Simulation summary

SCAN predicts that Ge1 Si6 Sn5 [Cm] has a heat of formation of 0.25 eV atom⁻¹.
MACE-MPA-0 (machine-learned potential) gives LaIn2Sn [P4/mmm] a lowest optical phonon frequency at Γ (imaginary shown as negative) of 30.66 1/cm.